When ordered Sn0.5Ge0.5O [I4mm] is calculated with HSE06 (remark: doubtful: it includes the strain energy of another functional's geometry), the energy relative to the P4/nmm order is -2.386 meV/atom.
We ran r2SCAN on AuPd [Imm2] and found that its energy relative to the P4/nmm order is -28.85 meV/atom.
We ran r2SCAN on YInN2 [P4/mmm] (remark: doubtful: it includes the strain energy of another functional's geometry) and found that its energy relative to the P4/nmm order is 42.68 meV/atom.
When Nb2CN [P4/mmm] is calculated with PBE, the energy relative to the P4/nmm order is -0.716 meV/atom.